Simulation summary

According to DFT (r2SCAN), a Zn_Pt center (site 2 of 3) in tetragonal AlPt3 (space group P4/mbm) (1 out of 24) has a density of states within about 0.4 eV of the Fermi level of 0.434 states/eV per atom.